Simulation summary

SrZn11 (I4_1/amd, No. 141), Hg atom occupying a Zn lattice site (site 1 of 3), sublattice concentration 1/22 / r²SCAN+SOC / density of states within about 0.4 eV of the Fermi energy 0.185 states/eV per atom
AgCl7Rb2(100) surface (C2/m, No. 12), 10.0 Å thick / DFT (LDA) (remark: doubtful: it includes the strain energy of another functional's geometry) / surface energy σ 0.19 J m⁻²
Ca4ClIN2(11-20) surface (R-3m, No. 166), 5.5 Å thick / hybrid DFT (HSE06) / average nearest-neighbor distance ⟨d_NN⟩ 2.482 Å / slab thickness between the outermost nuclei 5.002 Å / minimum nearest-neighbour distance 2.174 Å
BaFeNiP2 (C2), neutral Fe vacancy, 30-atom cell / DFT (r2SCAN) / density of states within about 0.4 eV of the Fermi energy 0.513 states/eV per atom / spin polarisation near the Fermi level 5.30 % / total spin magnetic moment of the cell 1.418 μB / max. atomic spin moment m_s 2.397 μB
ZrCuGa (P-6m2), Sc substituting for Zr (site 1 of 2), 1 in 12 / r²SCAN+SOC / substitutional energy -0.03 eV
CHf2NZr2(100) surface (Cmmm, No. 65), 15.1 Å thick / PET-OMat-S (machine-learned potential) / surface energy σ 1.72 J m⁻²
NaRhS2(11-20) surface (P-3m1, No. 164), 7.2 Å thick / MACE-MPA-0 (machine-learned potential) / surface energy σ 0.80 J m⁻²
As6GaIn6P (Imm2, No. 44), neutral missing As atom (site 1 of 6), simulation box of 28 atoms / DFT (r2SCAN) / mean outward relaxation of the nearest neighbours around the defect -0.137 Å / maximum host-atom displacement 1.080 Å
AgAsO4Zn(100) surface (I-4, No. 82), 7.5 Å thick / r²SCAN+rVV10 (remark: doubtful: it includes the strain energy of another functional's geometry) / surface energy σ 0.88 J m⁻²
BaMn4P4Y (P4/mmm, No. 123), neutral missing P atom (4-fold site), 40-atom supercell, elemental reference states / DFT (r2SCAN) / E_f 3.29 eV
Ir4Sc3Ti (P4/mmm, No. 123) / DFT (r2SCAN) / density of states within about 0.4 eV of the Fermi energy 0.474 states/eV per atom
LaMn7O12 (Im-3, No. 204), neutral missing Mn atom (4-fold site), simulation box of 40 atoms / DFT (r2SCAN) / mean outward relaxation of the nearest neighbours around the defect 0.218 Å / maximum host-atom displacement 0.220 Å
Hf4CuAg3Ge8 (I-42m) / DFT-PBEsol / density of states within about 0.4 eV of the Fermi energy 0.366 states/eV per atom / alloy formation enthalpy from the P4/nmm parent compounds HfCuGe2 and HfAgGe2 11.89 meV per atom
BiSSbSe2 (Pm, No. 6) / BEEF-vdW / mean atomic volume 30.0 Å³/atom
Br6CdSbTl (P312, No. 149), neutral missing Br atom, 27-atom supercell, elemental reference states / DFT (r2SCAN) / E_f 2.37 eV
Zr2Co2Au (P4/mbm) / r²SCAN+rVV10 (remark: doubtful: it includes the strain energy of another functional's geometry) / enthalpy of formation -0.34 eV/atom